Calculated properties

DFT (LDA) gives VCrSe2 (P-4m2) a density of electronic states g(E) within roughly 0.4 eV on either side of the Fermi level of 0.316 states/eV per atom.
PET-OMAD-S (machine-learned potential) gives Ta3Nb3CN2 (P3m1) a Voigt–Reuss–Hill shear modulus of 90.74 GPa, an E_VRH of 241.2 GPa, an elastic constant C11 of 385.6 GPa, an elastic constant C12 of 133.2 GPa, an elastic constant C13 of 172.1 GPa and an elastic constant C33 of 390.3 GPa.
DFT-PBEsol gives Be2CdSe3 (Cc) an isotropic aggregate V_S of 2.604 km s⁻¹ and a Debye temperature from elastic wave velocities of 318.4 K.
r²SCAN+rVV10 predicts that PdGeS4 (C2/m) has an average electron effective mass of 0.48 m_e.
DFT-r2SCAN gives LaRu2SiAs (I4mm) (at a pressure of 4 GPa) a relative volume change of -2.937 %.
PET-MAD-S 1.6+D3(BJ) (machine-learned potential) gives SrZnO2 (Pnma) (at a pressure of 4 GPa) (remark: without LO-TO splitting) a top zone-centre optical mode of 665 cm⁻¹.
vdW-DF-C09 gives Cs4IrO4 (C2/m) a maximum atom-resolved spin moment of 1.530 μB.
HISS predicts that Al2P (P-3m1) has a density of electronic states g(E) within roughly 0.2 eV on either side of the Fermi level of 0.318 states/eV per atom.
DFT-HSE06 predicts that ilmenite-type ZnTiO3 (R-3) (+2.25% uniaxial strain along [0001]) has a calculated smallest valence-to-conduction band gap at the same k-point of 4.771 eV. When unstrained ZnTiO3 (R-3) is measured, the band gap is 3.1 eV.
DFT-HSE06 gives YLu3Zr2P6 (Amm2) a calculated bandgap energy of 0.00 eV.
HSE12 predicts that YPd2Al (P63/mmc) (at 12 GPa) has a density of electronic states g(E) within roughly 0.2 eV on either side of the Fermi level of 0.413 states/eV per atom.
rVV10 predicts that Sr2TeI2 (R-3m) has a directional harmonic mean hole mass ⟨1/m_h*⟩⁻¹ of 0.585 m_e, a Voigt–Reuss–Hill shear modulus of 9.85 GPa, an E_VRH of 25.25 GPa, an elastic constant C11 of 37.67 GPa and an elastic constant C12 of 11.35 GPa.
AM05 gives A15 V3Ge (Pm-3n) a lowest zone-center optical phonon frequency (negative if imaginary) of 145.6 cm⁻¹.
r²SCAN+rVV10 gives CsInS2 (R-3m) a heat of formation of -1.17 eV/atom.
DFT-r2SCAN gives GeMo3C3Sn (Amm2) a calculated bandgap energy of 0.00 eV.
SevenNet-l3i5 (machine-learned potential) gives K2AlF6 (P-3m1) a lowest zone-center optical phonon frequency (negative if imaginary) of 62.68 cm⁻¹.